First-principles data

formula; case; theory; result
Mg6MnGa2; (10-10) thin film, about 14 Å thick (on the ordered crystal's own axes), with Al for the outermost Ga; BEEF-vdW; net spin moment 0.36 μB per atom
SrScSn; (100) thin film, about 7 Å thick (on the ordered crystal's own axes), with Mn for the outermost Sc; DFT-PBEsol; "mean density of states in a window of roughly ±0.2 eV centred on EF 0.944 states/eV per atom; DOS spin polarization near EF -36.18 %; largest atomic spin magnetic moment 3.784 μ_B"